Simulation summary

formula; symmetry; theory; remark; Zr₂S₄Br₃Cl–Ti₂S₄Br₃Cl mixing energy (P1 endmembers as reference) [meV atom⁻¹]
ZrTiS4Br3Cl; P1; r2SCAN; doubtful: it includes the strain energy of another functional's geometry; 4.298